DFT results

rutile phase of TiO2, coherently strained (001) film, biaxial ε_∥ = +3%, I-4 symmetry / DD-PBE0 on r2SCAN+rVV10 geometries (remark: not checked against measurements) / theoretical band gap E_g: 3.26 eV